beta-gallium oxide [C2/m, monoclinic], (S_{O}–Fe_{Ga}) defect complex, charge +2, spin 5/2, on the O site with 3 Ga at a mean 1.91 Å and the Ga site with 6 O at a mean 2.00 Å, about C1 symmetry, nucleus: Fe with 5 O at 1.94 to 2.10 Å and 1 S at 2.63 Å, part of the defect and with the most spin; DD-PBE0 on HSE06 geometries (remark: transition-metal guests' couplings missed their lab check; the orbital term is left out, and may be large); isotropic ⁵⁷Fe hyperfine coupling a -19.9 MHz; axial ⁵⁷Fe hyperfine coupling b (A∥ = a + 2b) -0.14 MHz
wurtzite gallium nitride, (Fe_{Ga}–As_{N}) defect complex, charge +2, spin 5/2, about Cs symmetry, nucleus: Fe with 3 N at 1.91 Å and 1 As at 2.32 Å, part of the defect and with the most spin; r²SCAN on HSE06 geometries (remark: transition-metal guests' couplings missed their lab check; a state with opposed spins is lower; not HSE06's ground state; not a gapped ground state in this method; the orbital term is left out, and may be large); isotropic ⁵⁷Fe hyperfine coupling a -5.82 MHz; axial ⁵⁷Fe hyperfine coupling b (A∥ = a + 2b) -2.44 MHz
diamond-cubic germanium, Fe_{i}, at the measured lattice, charge +1, spin 3/2, about C3v symmetry, nucleus: Fe with 10 Ge at 2.52 to 2.92 Å, part of the defect and with the most spin; HSE06 (remark: transition-metal guests' couplings missed their lab check; the orbital term is left out, and may be large); isotropic ⁵⁷Fe hyperfine coupling a -14.0 MHz; axial ⁵⁷Fe hyperfine coupling b (A∥ = a + 2b) 1.83 MHz